Simulation summary

When the reaction TaCl5* + AlCl2* → TaCl4* + AlCl3* on Al-terminated Al3Ta(110) is calculated with optB88-vdW//rev-vdW-DF2 (remark: this method puts whole depositions too far uphill; the program warned about an electronic state), the reaction energy (each species adsorbed separately) is -1.43 eV.

When the etch step (*Ge)SiCl3 → *GeCl + SiCl2(g) (SiCl2 leaving; once the site has reacted with 2 Cl2) on Si₀.₅Ge₀.₅(100)-(2×1):Cl (one Cl per dimer atom) (at the Si that starts bonded to Cl at 2.07, Cl at 2.07, Cl at 2.08, Cl at 2.69 and Ge at 2.55 Å, whose 2.07 Å bond breaks, whose 2.55 Å bond breaks, 1.22 nm² cell) is calculated with RPBE//r2SCAN+rVV10 (remark: not checked against measurements; includes the strain of a crowded layer; may include the relief of strain in an etched pit; one random arrangement of the alloy; other bonds change too), the reaction energy (to the adsorbed products, before desorption) is 0.23 eV.

We ran optB88-vdW//r2SCAN+rVV10 on the reaction Mo(CO)5* + H2 → Mo(CO)4(H2)* + CO on Si(100)-(2×1), with one H on each dimer atom, carrying the product of Mo(CO)6 → Mo(CO)5* + CO (lateral cell area: 1.18 nm²) (remark: not checked against measurements) and found that its reaction energy (from the separated reactants to the adsorbed products) is 1.02 eV, its reaction energy (from the separated reactants to the separated products) is 1.16 eV and its desorption energy of the gaseous product is 0.14 eV.

We ran rev-vdW-DF2//r2SCAN+rVV10 on the reaction MoCl5 → MoCl4* + Cl* at a full inhibitor layer of aniline (bound by aniline → C6H6N* + ½ H2; 4.5 per nm²), less one molecule per cell, on bare TiN(100) (1.78 nm² cell) (remark: not checked against measurements) and found that its reaction energy (from the separated reactants to the adsorbed products) is -3.85 eV.

We ran r2SCAN+rVV10 on the reaction Ru(tmm)(CO)3 → Ru(tmm)(CO)2* + CO* (Ru(tmm)(CO)3 = tricarbonyl(trimethylenemethane)ruthenium) at a full inhibitor layer of trichloro(propyl)silane (bound by Si(nPr)Cl3 → SiC3H7Cl* + 2 Cl*; 1.3 per nm²) on bare ruthenium(0001) (lateral cell area: 1.57 nm²) (remark: not checked against measurements; the inhibitors move aside, over an unknown barrier) and found that its reaction energy (from the separated reactants to the adsorbed products) is -3.47 eV.

When HCOOH* dissociation to CHOH* and O* on the PhEt-covered Mo(110) surface (1.7 PhEt/nm²) (1.75 nm² cell, PhEt: ethylbenzene) is calculated with optB88-vdW//rev-vdW-DF2 (remark: not checked against measurements; the search may have missed a lower arrangement of the layer), the reaction energy (each species adsorbed separately) is -1.02 eV.

When the reaction Si-O + HF → Si-F + H-O of one molecule with one Si-O bond in amorphous SiOCN (hydrogen content 11 at.%, cell composition Si₄₀O₄₀N₁₈C₁₀H₁₄) (at one 1.65 Å bond picked for a low transition state, with the attacked Si bonded to 1 O, 2 N and 1 C, and the leaving O to 2 Si at an angle of 121° to the bond) is calculated with PBE0-D3(BJ) on r2SCAN+rVV10 geometries (remark: the same calculation in r2SCAN+rVV10 missed its lab check on reaction energies; the glass is a bond-switching model), the reaction energy (from the free gas and the empty glass, negative if favourable) is -0.15 eV.

We ran optB88-vdW//rev-vdW-DF2 on the reaction Pt(CH3)(Cp)* → Pt(Cp)* + CH3* on Si-terminated PtSi(011) (axes b < a < c) (remark: this method puts whole depositions too far uphill; the surface itself rearranges) and found that its reaction energy (each species adsorbed separately) is -1.16 eV.

When the reaction GeH3* → GeH* + H2(g) (elimination from an adsorbed fragment; the group's H leaves with one of its own H atoms) at the two atoms of one dimer (Ge-GeH3 and Ge-H) on otherwise H-covered Ge(001)-2×1 (2.56 nm² cell) is calculated with HSE06-D3(BJ)//r2SCAN+rVV10 (remark: not checked against measurements; the surface rearranged as it relaxed), the reaction energy (to the separated products) is 1.31 eV, the reaction energy (to the adsorbed products, before desorption) is 1.29 eV and the desorption energy of the gaseous product is 0.02 eV.

We ran rev-vdW-DF2 on IrCl(CO)₃_ads + SiI₃_ads → Ir(CO)₃_ads + SiClI₃_ads over IrSi(011) with Si termination (cell axes b < a < c) (remark: this method puts whole depositions too far uphill) and found that its reaction energy (each species adsorbed separately) is 0.92 eV.

When the reaction Si-H* + MoOCl4 → Si-(MoOCl4·H)* on (101) surface of α-cristobalite SiO₂ with 4.9 Si–H bonds per nm² (lateral cell area: 1.63 nm²) is calculated with ωB97M-V//r2SCAN+rVV10 (remark: not checked against measurements), the reaction energy (from the separated reactants to the adsorbed products) is -0.73 eV.

When decomposition of surface-bound SiHN(CH₃)₂ to N(CH₃)₂* and SiH* on Ru/Si-terminated CsCl-type RuSi (110) is calculated with r2SCAN+rVV10//rev-vdW-DF2 (remark: not checked against measurements), the reaction energy (each species adsorbed separately) is 0.95 eV.